ordered SrGa1.5Al2.5 (C222, No. 21), zinc at the aluminum position (site 2 of 4), 1 out of 15 by r2SCAN => lattice parameter along the a axis 6.226 Å, b lattice parameter 6.228 Å, c-axis lattice parameter 11.03 Å, mean dopant–neighbour distance over the 4 closest atoms 2.626 Å, relative change in volume per atom -0.692 %
SrPt2CuSi2 (P-3m1, No. 164) by r2SCAN => lattice parameter along the a axis 4.159 Å, c-axis lattice parameter 7.281 Å
SiS2 (C2), Ge substituting for Si (site 1 of 2), 1 in 16 by r2SCAN => lattice parameter along the a axis 18.73 Å, b lattice parameter 5.203 Å, c-axis lattice parameter 5.598 Å, mean dopant–neighbour distance over the 4 closest atoms 2.238 Å, relative change in volume per atom 0.613 %
Ti4Ta3NbC8 (P-1, No. 2), sulfur at the carbon position (site 4 of 4), 1 out of 16 by r2SCAN => lattice parameter along the a axis 3.145 Å, b lattice parameter 5.445 Å, c-axis lattice parameter 10.40 Å, mean dopant–neighbour distance over the 6 closest atoms 2.387 Å, relative change in volume per atom 2.766 %
TaNi2Al5 (I4/mmm, No. 139), tungsten at the tantalum position, 1 out of 5 by r2SCAN => lattice parameter along the a axis 3.935 Å, c-axis lattice parameter 14.12 Å, mean dopant–neighbour distance over the 12 closest atoms 2.815 Å, relative change in volume per atom -0.501 %
ordered Cu2Te0.5Se2.5 (Pmmn, No. 59), bismuth at the selenium position (next to 4 Cu), 1 out of 20 by r2SCAN => lattice parameter along the a axis 7.675 Å, b lattice parameter 8.356 Å, c-axis lattice parameter 6.634 Å, mean dopant–neighbour distance over the 4 closest atoms 2.677 Å, relative change in volume per atom 1.472 %
Ti4Mo4C3N5 (P3m1, No. 156) by r2SCAN => lattice parameter along the a axis 2.925 Å, c-axis lattice parameter 21.82 Å
Be2SnGeP4 (I-4), Pb substituting for Ge, 1 in 4 by HSE06 => lattice parameter along the a axis 5.315 Å, c-axis lattice parameter 10.70 Å, mean dopant–neighbour distance over the 4 closest atoms 2.550 Å, relative change in volume per atom 2.155 %
La5Pd2Al (Fmmm), Sn substituting for Al, 1 in 4 by r2SCAN => lattice parameter along the a axis 11.63 Å, b lattice parameter 11.63 Å, c-axis lattice parameter 13.84 Å, mean dopant–neighbour distance over the 10 closest atoms 3.463 Å, relative change in volume per atom 0.817 %
PuCo2 (Fd-3m, No. 227), ruthenium at the cobalt position, 6.25% Ru substitution by PBEsol (remark: doubtful) => lattice parameter along the a axis 6.952 Å, mean dopant–neighbour distance over the 6 closest atoms 2.529 Å, relative change in volume per atom 1.341 %
Sc2Ge3S3Te3 (R3m, No. 160) by rVV10 => lattice parameter along the a axis 3.952 Å, c-axis lattice parameter 63.36 Å
Hf2Zr3TiN6 (C2/m, No. 12), scandium at the hafnium position, 1 out of 6 by r2SCAN => lattice parameter along the a axis 5.515 Å, b lattice parameter 9.567 Å, c-axis lattice parameter 5.544 Å, mean dopant–neighbour distance over the 6 closest atoms 2.238 Å, relative change in volume per atom -0.193 %
Ir2NiGa (Fm-3m), Fe substituting for Ir, 1 in 16 by r2SCAN => lattice parameter along the a axis 5.950 Å, mean dopant–neighbour distance over the 8 closest atoms 2.529 Å, relative change in volume per atom -0.371 %
Ca3Ag2Al7 (R-3m, No. 166), cadmium at the silver position, 1 out of 8 by r2SCAN => lattice parameter along the a axis 5.608 Å, c-axis lattice parameter 26.80 Å, mean dopant–neighbour distance over the 6 closest atoms 2.789 Å, relative change in volume per atom 0.503 %
Sr5Si2As (Fmmm, No. 69), germanium at the arsenic position, 1 out of 4 by r2SCAN => lattice parameter along the a axis 11.49 Å, b lattice parameter 11.49 Å, c-axis lattice parameter 15.45 Å, mean dopant–neighbour distance over the 10 closest atoms 3.499 Å, relative change in volume per atom 0.677 %
ordered In0.25Ga0.75P (Amm2, No. 38) by r2SCAN => lattice parameter along the a axis 3.931 Å, b lattice parameter 7.881 Å, c-axis lattice parameter 11.15 Å